Calculated properties

crystal & symmetry & system & method & remark & result \\
\hline
hafnium disilicide & Cmcm & unsupported Ø 0.58 nm nanowire with [001] axial orientation, made, wire stoichiometry Hf₂Si₄, 6 atoms in the 1D unit cell & PBEsol on rescaled r2SCAN geometries & this method missed its lab check on elements' work functions & workfunction ϕ 4.20 eV \\
initially bare Ru(0001), after adsorbing 4.0 I per nm² & - & 0.76 nm² cell & RPBE//r2SCAN+rVV10 & r2SCAN+rVV10 missed its lab check on level shifts & vacuum level relative to the Fermi level 4.05 eV; change in work function from the unmodified surface -0.75 eV \\
F-adsorbed ZrN(100) (θ = 14.3 F/nm², initially adsorbate-free surface) & - & 0.84 nm² surface cell & r2SCAN+rVV10 & a rebuilt layer, which a real surface needn't reach; the slab may be too thin & vacuum level relative to the Fermi level 5.92 eV; change in work function from the unmodified surface 3.63 eV \\
platinum & Fm-3m & freestanding 1.13-nm-thick (111)-oriented thin film, 5 atomic layers thick, top surface covered by an ordered chlorine overlayer at 7.5 atoms nm⁻² & RPBE on rescaled PBEsol geometries & this method missed its lab check on elements' work functions & work function Φ averaged over both faces 5.72 eV \\